formula  symmetry  expt.  theory  result
SrTiN2  No. 129  -  the RPA on a reaction (on r2SCAN's orbitals)  RPA energy released on O2 uptake 7.61 eV per molecule
ZnWO4  P2/c  density = 7.8 g/cm³ (experimental density)  r2SCAN  ρ_calc 7.91 g/cm^3; formation energy with respect to competing phases -54 meV per atom; E_coh 5.61 eV atom⁻¹